First-principles data

Within PBEsol on HSE06 geometries, the F_O–Ti_Zr pair in baddeleyite (ZrO₂) (charge 0, spin 1/2, on the O site with 3 Zr at a mean 2.09 Å, about C1 symmetry, nucleus: Zr with 7 O at 2.06 to 2.29 Å, 3.38 Å from the atom with the most spin) (remark: hardly checked against measurements for such a metal; the isotropic part lacks core polarization) is found to have a ⁹¹Zr anisotropic hyperfine coupling constant b (A∥ = a + 2b) of -0.38 MHz.